Simulation summary

When Cs2Na2IrO4 (C2/m) is calculated with r2SCAN, the magnitude of ms(Ir) with SOC is 1.13 Bohr magnetons and the magnitude of ms(O) with SOC is 0.26 Bohr magnetons.
We ran r2SCAN on La6Ru2Au (C2/m) and found that its average Bader charge of La is 0.85 e, its average Bader charge of Ru is -1.63 e and its average Bader charge of Au is -1.86 e.
When KLaP2S6 (P21/c) is calculated with r2SCAN, the compression modulus is 25 GPa.
When C4H8AsOPS2 (P-1) is calculated with r2SCAN+rVV10 shifted to the HSE06 gap, the n∞ is 1.95, the high-frequency dielectric constant ε∞ is 3.80, the refractive index at 589 nm is 2.00, the double refraction at long wavelengths is 0.102, the birefringence at a wavelength of 589 nm is 0.124 and the νd is 26.
We ran r2SCAN on TlWAsO6 (Ima2) and found that its closest W–O contact distance is 1.78 angstrom, its closest As–O contact distance is 1.82 angstrom and its closest Tl–O contact distance is 2.78 angstrom.
When FePd5 (P-62m) is calculated with r2SCAN, the calculated band gap Eg is 0.00 eV.
We ran r2SCAN+U+rVV10 on CoC2O4·2H2O (C2/c) and found that its average QTAIM atomic volume of Co is 9.5 Å³, its average QTAIM atomic volume of H is 1.7 Å³, its average QTAIM atomic volume of C is 5.0 Å³ and its average QTAIM atomic volume of O is 15.0 Å³.
When Sc5Pt4Zn (P4/mmm) is calculated with r2SCAN, the average volume per atom is 17.8 Å^3/atom.
When Y8Al (I4/mmm) is calculated with r2SCAN, the average volume per atom is 31.1 Å^3/atom.
We ran r2SCAN on Y2AlSi (Amm2) and found that its ΔHf is -0.74 eV atom⁻¹.
When Sc5MgSb6 (C2/m) is calculated with r2SCAN+rVV10, the perceptual lightness L* is 71, the CIELAB red-green coordinate a* is -1, the b* (CIELAB color) is -1 and the chroma C* is 1.
We ran r2SCAN+U+rVV10 on Ni(CH3O2N2)2·2H2O (C2/c) and found that its E_hull is 93 meV atom⁻¹ and its mass per unit volume is 2.15 g/cm3.
We ran r2SCAN on TiCo4Ir (F-43m) and found that its ħω_p (intraband, unscreened) is 3.02 eV, its energy of the lowest plasmon mode is 9.45 eV, its plasmonic FOM (−Re ε/Im ε) at 633 nm is 0.06, its solar absorptance αs (opaque) is 36 %, its VLT (10 nm film) is 19 % and its absorptive part ε2 of the interband dielectric function averaged from 800 to 2500 nm is 69.
When Ta3WMo8 (Immm) is calculated with r2SCAN, the N(EF) is 0.44 per eV per atom.
We ran r2SCAN+rVV10 on Y5Sn2Bi2 (Cmce) and found that its average Bader charge of Y is 1.54 e, its average Bader charge of Sn is -2.02 e and its average Bader charge of Bi is -1.84 e.
We ran r2SCAN+rVV10 on molybdenum ditelluride (MoTe2) (P63mc) and found that its mh* (ab plane) is 1.4 m₀ and its mh* along c is 2.0 m₀.
We ran r2SCAN shifted to the HSE06 gap on Rb(H2SeO3)(HSeO3) (P212121) and found that its n∞ is 1.69, its high-frequency dielectric constant ε∞ is 2.86, its refractive index at 589 nm is 1.72, its double refraction at long wavelengths is 0.062, its birefringence at a wavelength of 589 nm is 0.067 and its νd is 42.
When Sr2TiO(PO4)2 (Cc) is calculated with r2SCAN, the single-crystal elastic constant C46 is 0.6 GPa.
When K2PbCd2Te4 (C2/m) is calculated with r2SCAN+rVV10 shifted to the HSE06 gap, the calculated excess of the optical onset over the energy gap is 0.62 eV, the direct absorption edge (α = 10 μm⁻¹) is 2.80 eV, the α_dir(589 nm) is 0.10 per μm and the η_max of an ideal 0.5 μm thick solar cell (direct transitions only) is 11.7 %.
We ran r2SCAN on Ba7Au4O (C2/m) and found that its average volume per atom is 36.6 Å^3/atom.
We ran r2SCAN+U on CuFeAsO6 (C2/c) and found that its maximum integrated spin magnetization within an atomic sphere is 2.55 Bohr magnetons and its E(best non-AM order) − E(best AM order) is -5.4 meV per magnetic atom.
We ran r2SCAN on YScPt2Sb2 (Pm) and found that its electron effective mass along b is 0.84 m₀, its electron mass 3° off the a-axis is 0.88 m₀ and its electron effective mass along a direction 3° from the reciprocal axis c* is 1.0 m₀.
When La3Cu4P4 (Immm) is calculated with r2SCAN, the average QTAIM atomic volume of La is 21.2 Å³, the average QTAIM atomic volume of Cu is 14.0 Å³ and the average QTAIM atomic volume of P is 20.3 Å³.
We ran r2SCAN on HfPdGa (P-62c) and found that its N(EF) is 0.34 per eV per atom.
We ran r2SCAN on Sc3Pd2Au3 (P-62m) (remark: metallic, and in good metals electrons carry most of the heat) and found that its bulk-to-shear modulus ratio is 2.81, its vl is 4.07 km/s, its transverse speed of sound is 2.00 km/s, its mean acoustic wave velocity is 2.25 km/s, its Debye temp. is 253 K and its minimum lattice thermal conductivity is 0.65 W m-1 K-1.
We ran r2SCAN on Bi2MgO4 (P42/mbc) and found that its mass per unit volume is 7.43 g/cm3.
When ZrFe4Al (F-43m) is calculated with r2SCAN, the wavelength of the dip in reflectivity is 430 nm and the reflectivity at the dip is 47 %.
We ran r2SCAN+U shifted to the HSE06 gap on NaCoInF6 (P-31c) and found that its direct absorption edge (α = 1 μm⁻¹) is 5.87 eV, its calculated excess of the optical onset over the energy gap is 1.49 eV, its direct absorption edge (α = 10 μm⁻¹) is 7.51 eV, its α_dir(589 nm) is 0.00 per μm and its η_max of an ideal 0.5 μm thick solar cell (direct transitions only) is 0.0 %.
We ran r2SCAN on BaLaCu10 (Pmmm) and found that its 5p orbital population per Ba atom (occupied states) is 6.0, its barium 5p band centre (filled states only, Fermi level at zero) is -13.56 eV, its 5d orbital population per La atom (occupied states) is 2.5, its lanthanum 5d band centre (filled states only, Fermi level at zero) is -2.79 eV, its 4f orbital population per La atom (occupied states) is 0.2 and its lanthanum 4f band centre (filled states only, Fermi level at zero) is -2.58 eV.
When Ba2SnS4 (P21/m) is calculated with r2SCAN+rVV10 shifted to the HSE06 gap, the n∞ is 2.21, the high-frequency dielectric constant ε∞ is 4.86, the refractive index at 589 nm is 2.30, the double refraction at long wavelengths is 0.063, the birefringence at a wavelength of 589 nm is 0.061 and the νd is 16.
We ran r2SCAN on HfCrP (P-62m) and found that its closest Cr–P contact distance is 2.41 angstrom and its closest Hf–P contact distance is 2.66 angstrom.
When Y2Pd2Sn (P4/mbm) is calculated with r2SCAN, the unscreened plasma frequency is 4.18 eV, the RMS Fermi velocity is 5.46 ×10⁵ m/s, the product of resistivity and mean free path is 16.6 ×10⁻¹⁶ Ω m², the ωp,min is 3.44 eV, the largest principal plasma frequency is 5.37 eV and the resistivity × MFP along the best axis is 11.3 ×10⁻¹⁶ Ω m².